Computed values

hexagonal InN, As on the N site (As_N), direction-averaged value for charge-neutral defects by HSE06 (partly with r2SCAN force constants) + T-matrix and Boltzmann transport (remark: the same calculation in r2SCAN missed its lab check) => defect density threshold for 10% suppression of κph at T = 300 K 5e+18 cm^-3, defect density threshold for 50% suppression of κph at T = 300 K 8.7e+19 cm^-3
amorphous Ga-Zn mixed oxide with a molar Ga-to-Zn ratio of 5:1, Ga atom (bonded to 4 O; 2.99 Å from the defect) at an O vacancy (charge 0; the missing O was bonded to 3 Ga; nearest metals Ga at 1.5 Å, Ga at 1.7 Å, Ga at 2.9 Å, Ga at 3.0 Å and Zn at 3.5 Å) by LAK on r2SCAN geometries (remark: such values missed their lab check; a learned potential made the glass; the sign means little, as η is near 1) => ⁷¹Ga quadrupole coupling constant (C_Q) 15.5 MHz
atomic N adsorbed on Si-terminated NbSi2(10-12) precovered with 3.9 Si per nm², 1.53 nm² cell by optB88-vdW//rev-vdW-DF2 (remark: the same calculation in rev-vdW-DF2 missed its lab check on clean surfaces; the surface itself rearranges; the search may have missed a lower arrangement of the layer) => formation energy w.r.t. NH3(g) + H2(g) -0.37 eV, ΔΔE_ads vs. clean surface (positive = weaker binding) 0.16 eV
surface-hydroxylated (0001) α-Al2O3 (areal density of bridging OH = 15.3 nm⁻²), surface O atom (bonded to H and 2 Al, and to Ru of the adsorbate; donating 2 H bonds to O; level with the adsorbate-free surface's top heavy atom; one of 2 alike) beside the adsorbed product of the step O-H* + RuCp2 → O-Ru(C5H5)* + CpH, adsorbed at a surface density of 0.73 × 10¹⁴ per cm² by r2SCAN ΔSCF on r2SCAN+rVV10 geometries (remark: its lab check passed, but had no case like this; the product may have lower forms) => XPS chemical shift of O 1s from the substrate component 1.62 eV, initial-state contribution to the O 1s core-level shift relative to the substrate peak 1.30 eV
Pt on Ti's site in amorphous Ti42Si8N50, mean over sites by RPBE on r2SCAN geometries (remark: not checked against measurements; a learned potential made the glass) => substitution energy with bulk Pt and bulk Ti as reference states 2.70 eV
zircon-type HfSiO4, pair made of a Si antisite on the Hf site and a H interstitial (Si_Hf–H_i), charge 0, spin 1/2, about C1 symmetry, nucleus: H with 1 O at 0.98 Å, part of the defect, 2.31 Å from the atom with the most spin by r2SCAN on HSE06 geometries (remark: this charge is never the stable one) => ¹H Fermi contact coupling -8.69 MHz, axial component b of the ¹H hyperfine tensor (with A∥ = a + 2b) 12.8 MHz, atomic spin population (Voronoi partitioning) 0.098 electrons
HfO2, Hf primary knock-on atom (PKA), monoclinic (baddeleyite), β = 99° with a < b < c, 7-coordinated by O, N = 192, T = 0 K, recoil direction d = [-0.6 -0.44 1], 25° from the direction to a bonded neighbour, 0.9 Å miss distance from the O atom 2.0 Å ahead, one trajectory, recoil energy 17.2 eV by r2SCAN molecular dynamics (remark: may be off, as a trajectory didn't conserve energy well) => kinetic energy of the primary knock-on atom at 10.55 fs 14.91 eV, kinetic energy of the primary knock-on atom at 13.35 fs 13.54 eV, kinetic energy of the primary knock-on atom at 19.43 fs 10.14 eV, kinetic energy of the primary knock-on atom at 28.18 fs 6.34 eV, kinetic energy of the primary knock-on atom at 42.31 fs 2.59 eV, kinetic energy of the primary knock-on atom at 61.06 fs 0.61 eV
the reaction NiCl2* → NiCl* + Cl* on Si-terminated NiSi2(111) precovered with 7.8 H per nm², 1.15 nm² cell by optB88-vdW//rev-vdW-DF2 (remark: the same calculation in rev-vdW-DF2 missed its lab check on clean surfaces' barriers; an adsorbed state may be short-lived; the layer rearranges into a higher form than its reference, and a lower one may exist) => reverse reaction barrier with respect to separately adsorbed products 0.86 eV
β-Si3N4(0001):F,NH (6.0 and 6.0 nm⁻²), Al atom (in C4H10Al; bonded to 2 C, and to 2 F of the surface) of reacted AlEt3 (split into C4H10AlF (with F from the slab, on F) and C2H5 (on Si)), adsorbed at a surface density of 0.67 × 10¹⁴ per cm² by r2SCAN ΔSCF on r2SCAN+rVV10 geometries (remark: its lab check passed, but had no case like this; its calibration, in a metal, may not carry over; other products may be lower) => BE(Al 2p3/2) relative to E_vac of the surface prior to adsorption (single-line experimental calibration) 78.88 eV
gaseous AlF3, name: aluminium trifluoride by binary-encounter-Bethe (BEB) theory on G0W0 levels//ωB97X-D3(BJ) (remark: not checked against measurements) => total EI cross section (500 eV) 3.39 Å², total EI cross section (1000 eV) 2.15 Å²
outward diffusion of O at the Ru(10-11) surface, the most weakly bound atom of an adsorbed layer of 15.1 O atoms/nm² (10 per cell), with the others left on the surface, from its most stable site up to 2.15 Å deep to that on the surface by BEEF-vdW on rescaled rev-vdW-DF2 geometries (remark: not checked against measurements; a lower route may have been missed; the highest saddle may be that of a move along the surface) => overall ΔE‡ (no ZPE correction) 1.22 eV
hydroxylated monoclinic ZrO2(-111), with 4.5 bridging OH per nm², reaction O-H* + AlCl3 → O-AlCl2* + HCl (first ligand exchange), 1.33 nm² cell by HSE06-D3(BJ)//r2SCAN+rVV10 (remark: not checked against measurements; includes a rearrangement of the surface) => initial-state adsorption energy ΔE_ads (negative if energetically favourable) -4.04 eV
bare Rh(111) surface, ordered monolayer of the phosphonic acid C12H24F3O3P (R-PO(OH)2 → RPO3H* + ½ H2, R = 12,12,12-trifluorododecyl), packing density 4.6 molecules/nm², 2 per supercell by rev-vdW-DF2 (remark: this kind of calculation missed its lab check; such changes were mostly too negative) => work function difference (coated minus uncoated) -0.19 eV
rhodium interstitial in hydrogenated SiCN glass, 21 at.% hydrogen, q = 0 e, averaged over the simulation cells by r2SCAN+rVV10 on r2SCAN geometries (remark: not checked against measurements; the glass is a bond-switching model; the guest binds to a flaw of the glass in some cells; a saddle is unconfirmed) => effective migration barrier over 10 Å, measured from the lowest site 2.77 eV
amorphous In-Ga-Zn-O (In:Ga:Zn = 1:1:4), Zn atom (bonded to 4 O; 3.91 Å from the defect) at an O vacancy (charge 0; the missing O was bonded to 4 Zn; nearest metals Zn at 1.6 Å, Zn at 1.7 Å, Zn at 1.8 Å, Zn at 1.8 Å and Ga at 3.5 Å) by r²SCAN (remark: not checked against measurements; a learned potential made the glass; with the core hole its sign may differ) => ΔEB(Zn 1s, initial state) with respect to the pristine-film Zn average 0.19 eV, initial-state ΔBE(Zn 1s) vs. the same atom without the defect -0.04 eV
a-Ga2O3, O atom (bonded to 3 Ga; 2.65 Å from the defect) at an O vacancy with one H 2.6 Å away (charge -1; as H on metal; the missing O was bonded to 4 Ga; the metals nearest to the vacant site are Ga at 1.5 Å, Ga at 1.8 Å, Ga at 2.3 Å, Ga at 2.3 Å and Ga at 3.3 Å) by HSE06 on r2SCAN geometries (remark: such values missed their lab check; a learned potential made the glass; metals trap two of the electrons) => NQCC C_Q for ¹⁷O -4.00 MHz